Computed values

At the HSE06 level, PtRhW (Imm2, orthorhombic) shows a computed VBM–CBM gap of 0.00 eV.